crystal; symmetry; system; method; remark; result
Pd3In; Pm-3m; +2% uniaxial strain along [001], other dimensions held; DFT (LDA); -; lowest optical phonon frequency at Γ (imaginary shown as negative) 118.7 1/cm
LuScSe2 (lutetium scandium selenide); R3m, No. 160; -; DFT-PBEsol; -; "lowest optical phonon frequency at Γ (imaginary shown as negative) 128.7 1/cm; phonon-limited in-plane resistivity ρab at room temperature 37.79 micro-ohm cm; phonon-limited electrical resistivity ρc at room temperature 64.63 micro-ohm cm; electron-phonon mass enhancement parameter λ 0.178; electronic mean free path at room temperature 9.517 nm"
HfCu4Zn intermetallic; F-43m, No. 216; -; DFT-HSE06; -; lowest optical phonon frequency at Γ (imaginary shown as negative) 96.76 1/cm
TiCoGe (titanium cobalt germanide); P63/mmc, No. 194; -; HISS; doubtful: a missing or small moment may come from starting with too little spin, or none; lowest optical phonon frequency at Γ (imaginary shown as negative) 131.5 1/cm
Ta3Nb5Au2 intermetallic; Amm2, No. 38; at 8 GPa; DFT-r2SCAN; -; lowest optical phonon frequency at Γ (imaginary shown as negative) 43.87 1/cm
Cu3O (copper oxide); P-31m, No. 162; -; SevenNet-l3i5 (machine-learned potential); doubtful: it relaxed to a cell whose proportions differ from the given one's by over 8%; lowest optical phonon frequency at Γ (imaginary shown as negative) 99.75 1/cm
AgRb2GaF6 (silver rubidium gallium fluoride); P-3m1, No. 164; -; PET-MAD-S 1.6 (machine-learned potential); -; lowest optical phonon frequency at Γ (imaginary shown as negative) 50.00 1/cm
alpha-Rh2As; -; -; DFT-r2SCAN; -; "lowest optical phonon frequency at Γ (imaginary shown as negative) 220.2 1/cm; electron-phonon mass enhancement parameter λ 0.162; electronic mean free path at room temperature 23.30 nm"